First-principles data

* dissociation of aqueous [Pt(C₂H₇NO)(H₂O)₂]²⁺ into [Pt(C₂H₆NO)(H₂O)₂]⁺ and H⁺, ligand, in any protonation state: ethanolamine: ωB97M-V/SMD//B3LYP-D4 with 12 explicit outer waters (remark: this method missed its lab check; the method's mean absolute error on like measurements is 1.6 log units) pKa value at 25 °C 2.5, ΔG°_rxn(25 °C) 14.1 kJ/mol
* H⁺ release on reaction of aqueous [Ga(C₁₀H₁₂N₂O₈)]⁻ with H₂O to form [Ga(C₁₀H₁₂N₂O₈)(OH)]²⁻, ligand, in any protonation state: ethylenediaminetetraacetate: r2SCAN-D4/SMD//B3LYP-D4 with no outer waters and a literature proton hydration energy (remark: the same calculation in ωB97M-V/SMD missed its lab check; the method's mean absolute error on like measurements is 4.0 log units) pKa value at 25 °C 12.2
* formation of neutral [Ru(C₃H₂O₄)(H₂O)₄] and H⁺ from the [Ru(C₃H₃O₄)(H₂O)₄]⁺ cation in water, ligand, in any protonation state: malonate: DLPNO-CCSD(T)/CBS//B3LYP-D4 plus ωB97M-V/SMD solvation with no outer waters and a literature proton hydration energy (remark: the same calculation in ωB97M-V/SMD missed its lab check; the method's mean absolute error on like measurements is 4.4 log units) pKa value at 25 °C 1.5
* the aqueous equilibrium [Fe(C2H3N3)2(H2O)4]³⁺ ⇌ [Fe(C2H3N3)2(OH)(H2O)3]²⁺ + H⁺, ligand, in any protonation state: 1,2,4-triazole: ωB97M-V/C-PCM//B3LYP-D4 with no outer waters and a literature proton hydration energy (remark: the same calculation in ωB97M-V/SMD missed its lab check) pKa value at 25 °C -13.3
* reaction [As(C₄H₄O₆)(OH)](aq) ⇌ [As(C₄H₃O₆)(OH)]⁻(aq) + H⁺(aq), ligand, in any protonation state: L-tartrate: ωB97M-V/SMD//B3LYP-D4 with 12 explicit outer waters (remark: this method missed its lab check; the method's mean absolute error on like measurements is 1.6 log units) pKa value at 25 °C 4.8, ΔG°_rxn(25 °C) 27.5 kJ/mol
* the aqueous equilibrium [Ta(H3SiO4)2(OH)3(H2O)] ⇌ [Ta(H3SiO4)2(OH)4]⁻ + H⁺, ligand, in any protonation state: silicate: PBE0-D3(BJ)/SMD//B3LYP-D4 with no outer waters and a literature proton hydration energy (remark: the same calculation in ωB97M-V/SMD missed its lab check; the method's mean absolute error on like measurements is 4.1 log units) pKa value at 25 °C 4.1
* the aqueous equilibrium [Cd(HSO4)(H2O)5]⁺ ⇌ [Cd(SO4)(H2O)5] + H⁺, ligand, in any protonation state: sulfate: PBE0-D3(BJ)/SMD//B3LYP-D4 with no outer waters and a literature proton hydration energy (remark: the same calculation in ωB97M-V/SMD missed its lab check; the method's mean absolute error on like measurements is 4.1 log units) pKa value at 25 °C -0.3
* formation of neutral [Y(C₃H₂O₄)(OH)(H₂O)₄] and H⁺ from the [Y(C₃H₂O₄)(H₂O)₅]⁺ cation in water, ligand, in any protonation state: malonate: ωB97M-V/SMD//B3LYP-D4 with no outer waters and a literature proton hydration energy (remark: this method missed its lab check; the method's mean absolute error on like measurements is 4.1 log units) pKa value at 25 °C 8.5, ΔG°_rxn(25 °C) 48.4 kJ/mol
* aqueous-phase deprotonation [Ga(C₃H₄N₂)₂(H₂O)₄]³⁺ → [Ga(C₃H₄N₂)₂(OH)(H₂O)₃]²⁺ + H⁺, ligand, in any protonation state: imidazole: LC-ωPBE-D3(BJ)/SMD//B3LYP-D4 with no outer waters and a literature proton hydration energy (remark: the same calculation in ωB97M-V/SMD missed its lab check; the method's mean absolute error on like measurements is 4.1 log units) pKa value at 25 °C -0.5
* formation of neutral [Mg(C₂H₃O₂)(OH)(H₂O)₄] and H⁺ from the [Mg(C₂H₃O₂)(H₂O)₅]⁺ cation in water, ligand, in any protonation state: acetate: r2SCAN-D4/SMD//B3LYP-D4 with 12 explicit outer waters (remark: the same calculation in ωB97M-V/SMD missed its lab check; the method's mean absolute error on like measurements is 2.6 log units) pKa value at 25 °C 8.4
* the aqueous equilibrium [Ag(C2H4NO2)(H2O)3] ⇌ [Ag(C2H4NO2)(OH)]⁻ + 2 H2O + H⁺, ligand, in any protonation state: glycinate: PBE0-D3(BJ)/SMD//B3LYP-D4 with no outer waters and a literature proton hydration energy (remark: the same calculation in ωB97M-V/SMD missed its lab check; the method's mean absolute error on like measurements is 4.1 log units) pKa value at 25 °C 10.7
* the aqueous equilibrium [Mn(SO4)(H2O)5] ⇌ [Mn(SO4)(OH)(H2O)4]⁻ + H⁺, ligand, in any protonation state: sulfate: r2SCAN-D4/SMD//B3LYP-D4 with 12 explicit outer waters (remark: the same calculation in ωB97M-V/SMD missed its lab check; the method's mean absolute error on like measurements is 2.6 log units) pKa value at 25 °C 9.6
* dissociation of aqueous [La(NO₃)(H₂O)₇]²⁺ into [La(NO₃)(OH)(H₂O)₆]⁺ and H⁺, ligand, in any protonation state: nitrate: ωB97M-V/SMD//B3LYP-D4 with 12 explicit outer waters (remark: this method missed its lab check; the method's mean absolute error on like measurements is 1.6 log units) pKa value at 25 °C 10.6, ΔG°_rxn(25 °C) 60.3 kJ/mol
* formation of neutral [Pt(NO₃)(OH)(H₂O)₂] and H⁺ from the [Pt(NO₃)(H₂O)₃]⁺ cation in water, ligand, in any protonation state: nitrate: ωB97M-V/SMD//B3LYP-D4 with 12 explicit outer waters (remark: this method missed its lab check; the method's mean absolute error on like measurements is 1.6 log units) pKa value at 25 °C 1.0, ΔG°_rxn(25 °C) 5.5 kJ/mol
* formation of neutral [Mg(H₃SiO₄)(OH)(H₂O)₄] and H⁺ from the [Mg(H₃SiO₄)(H₂O)₅]⁺ cation in water, ligand, in any protonation state: silicate: PBE0-D3(BJ)/SMD//B3LYP-D4 with no outer waters and a literature proton hydration energy (remark: the same calculation in ωB97M-V/SMD missed its lab check; the method's mean absolute error on like measurements is 4.1 log units) pKa value at 25 °C 13.7
* dissociation of aqueous [Cr(HSO₄)(H₂O)₅]²⁺ into [Cr(SO₄)(H₂O)₅]⁺ and H⁺, ligand, in any protonation state: sulfate: r2SCAN-D4/SMD//B3LYP-D4 with 12 explicit outer waters (remark: the same calculation in ωB97M-V/SMD missed its lab check; the method's mean absolute error on like measurements is 2.6 log units; a structure keeps a stray imaginary mode) pKa value at 25 °C -4.6
* aqueous-phase deprotonation [V(NH₃)(H₂O)₅]³⁺ → [V(NH₃)(OH)(H₂O)₄]²⁺ + H⁺: LC-ωPBE-D3(BJ)/SMD//B3LYP-D4 with no outer waters and a literature proton hydration energy (remark: the same calculation in ωB97M-V/SMD missed its lab check; the method's mean absolute error on like measurements is 4.1 log units) pKa value at 25 °C -4.5
* the aqueous equilibrium [Te(C3H2O4)(OH)5]⁻ ⇌ [TeO(C3H2O4)(OH)4]²⁻ + H⁺, ligand, in any protonation state: malonate: r2SCAN-D4/SMD//B3LYP-D4 with 12 explicit outer waters (remark: the same calculation in ωB97M-V/SMD missed its lab check; the method's mean absolute error on like measurements is 2.6 log units) pKa value at 25 °C 5.7
* reaction [TiO(C₃H₄O₄)(H₂O)₄]²⁺ ⇌ [TiO(C₃H₃O₄)(H₂O)₃]⁺ + H₂O + H⁺ in aqueous solution, ligand, in any protonation state: malonate: DLPNO-CCSD(T)/CBS//B3LYP-D4 plus ωB97M-V/SMD solvation with no outer waters and a literature proton hydration energy (remark: the same calculation in ωB97M-V/SMD missed its lab check; the method's mean absolute error on like measurements is 4.4 log units) pKa value at 25 °C -7.9
* aqueous-phase deprotonation [Co(C₃H₄N₂)(H₂O)₅]³⁺ → [Co(C₃H₄N₂)(OH)(H₂O)₄]²⁺ + H⁺, ligand, in any protonation state: imidazole: ωB97M-V/SMD//B3LYP-D4 with no outer waters and a literature proton hydration energy (remark: this method missed its lab check; the method's mean absolute error on like measurements is 4.1 log units; a species may have a lower form) pKa value at 25 °C -5.4, ΔG°_rxn(25 °C) -30.6 kJ/mol
* aqueous equilibrium [Sr(C₃H₃O₄)(H₂O)₆]⁺ + H₂O ⇌ [Sr(C₃H₂O₄)(H₂O)₇] + H⁺, ligand, in any protonation state: malonate: ωB97M-V/SMD//B3LYP-D4 with no outer waters and a literature proton hydration energy (remark: this method missed its lab check; the method's mean absolute error on like measurements is 4.1 log units) pKa value at 25 °C 5.8, ΔG°_rxn(25 °C) 33.3 kJ/mol
* the aqueous equilibrium [TaO(C2H4NO2)(OH)3]⁻ + H2O ⇌ [TaO(C2H4NO2)(OH)4]²⁻ + H⁺, ligand, in any protonation state: glycinate: r2SCAN-D4/SMD//B3LYP-D4 with 12 explicit outer waters (remark: the same calculation in ωB97M-V/SMD missed its lab check; the method's mean absolute error on like measurements is 2.6 log units) pKa value at 25 °C 10.4
* dissociation of aqueous [Pt(C₃H₄N₂)(H₂O)₃]²⁺ into [Pt(C₃H₄N₂)(OH)(H₂O)₂]⁺ and H⁺, ligand, in any protonation state: pyrazole: r2SCAN-D4/SMD//B3LYP-D4 with no outer waters and a literature proton hydration energy (remark: the same calculation in ωB97M-V/SMD missed its lab check; the method's mean absolute error on like measurements is 4.0 log units) pKa value at 25 °C -2.9
* dissociation of aqueous [Sr(C₆H₆O₇)(H₂O)₆] into [Sr(C₆H₅O₇)(H₂O)₅]⁻, H⁺ and H₂O, ligand, in any protonation state: citrate: LC-ωPBE-D3(BJ)/SMD//B3LYP-D4 with no outer waters and a literature proton hydration energy (remark: the same calculation in ωB97M-V/SMD missed its lab check; the method's mean absolute error on like measurements is 4.1 log units) pKa value at 25 °C 5.6